First-principles data

ZnN6 (C2) by LDA (remark: doubtful: it includes the strain energy of another functional's geometry) -> formation energy from the elements 0.11 eV atom⁻¹; vs expt.: ZnN6 (phase not stated): formation enthalpy = 52 kcal/mol (298.15 K)
Pb5Sb2OTe (P4/mmm) by N12 -> formation energy from the elements -0.21 eV atom⁻¹
RbAgAlF6 (C2) by HSE06 -> formation energy from the elements -2.62 eV atom⁻¹
W5Nb (P-3m1) by SevenNet-l3i5 (machine-learned potential) -> formation energy from the elements -0.05 eV atom⁻¹
Zn3CdS2Se2 (P3m1) by r²SCAN -> formation energy from the elements -0.87 eV atom⁻¹
Sc4N2SbTe (P-6m2) by LDA (remark: doubtful: it includes the strain energy of another functional's geometry) -> formation energy from the elements -1.58 eV atom⁻¹
Hg4SnSe4Te (R3m) by N12 (remark: doubtful: it includes the strain energy of another functional's geometry) -> formation energy from the elements -0.09 eV atom⁻¹
CsO3 (cesium ozonide) (P2_1) by r2SCAN+rVV10 -> formation energy from the elements -0.65 eV atom⁻¹